Calculated properties

CaPt5 (space group P6/mmm), (10-10) surface, ending in CaPt over Pt and, on the other side, ending in Pt over 2 Pt
functional: r2SCAN
averaged surface energy E_surf: 1.59 J/m²
mean tensile surface stress averaged over in-plane directions: 0.3 N/m